[r2SCAN on HSE06 geometries] zircon (ZrSiO4), phosphorus–aluminum defect pair (P(Si)–Al(Si)), charge +1, spin 1/2, about Cs symmetry, nucleus: Zr with 8 O at 2.12 to 2.34 Å, 2.34 Å from the atom with the most spin (remark: the isotropic part is numerically unsure by about 3 MHz; the isotropic part lacks core polarization; in a test radical the isotropic part was over 25% off the all-electron value): ⁹¹Zr isotropic hyperfine coupling constant = 5.66 MHz
[DD-PBE0 on HSE06 geometries] wurtzite AlN [P63mc], Ti on Al's site next to Zr on Al's site, charge -1, spin 1/2, about Cs symmetry, nucleus: Zr with 5 N at 2.09 to 2.59 Å, part of the defect and with the most spin (remark: hardly checked against measurements for such a metal; the ground state is unsure; much of the isotropic part may be the PAW potential's error; the isotropic part is numerically unsure by about 3 MHz; the orbital term is left out, and may be large; the isotropic part lacks core polarization): ⁹¹Zr isotropic hyperfine coupling constant = 39.3 MHz
[PBEsol on HSE06 geometries] hafnium dioxide (HfO2) [Pca2_1], zirconium–carbon defect pair (Zr(Hf)–C(O)), charge +1, spin 1/2, on the O site with 4 Hf at a mean 2.18 Å, about C1 symmetry, nucleus: Zr with 7 O at 1.97 to 2.80 Å and 1 C at 2.25 Å, part of the defect, 2.25 Å from the atom with the most spin (remark: the isotropic part is numerically unsure by about 3 MHz; the electron may be partly the host's own; the isotropic part lacks core polarization): ⁹¹Zr isotropic hyperfine coupling constant = 6.67 MHz
[DD-PBE0 on HSE06 geometries] ordered Hf0.5Zr0.5O2 [Pc], fluorine–fluorine defect pair (F(O)–F(O)), polar orthorhombic phase, Hf and Zr in alternate (001) planes, charge +1, spin 1/2, on the O site with 1 Hf and 2 Zr at a mean 2.11 Å and the O site with 2 Hf and 1 Zr at a mean 2.11 Å, about C1 symmetry, nucleus: Zr with 7 O at 2.03 to 2.30 Å, 3.47 Å from the atom with the most spin (remark: hardly checked against measurements for such a metal; this charge is never the stable one; much of the isotropic part may be the PAW potential's error; the isotropic part is numerically unsure by about 3 MHz; the orbital term is left out, and may be large; the isotropic part lacks core polarization): ⁹¹Zr isotropic hyperfine coupling constant = -6.64 MHz
[DD-PBE0 on HSE06 geometries] monoclinic zirconium oxide, iridium dopant on a zirconium site, charge +1, spin 1, about C1 symmetry, nucleus: Zr with 7 O at 2.02 to 2.37 Å, 3.43 Å from the atom with the most spin (remark: hardly checked against measurements for such a metal; the ground state is unsure; the isotropic part is numerically unsure by about 3 MHz; the isotropic part lacks core polarization): ⁹¹Zr isotropic hyperfine coupling constant = -5.13 MHz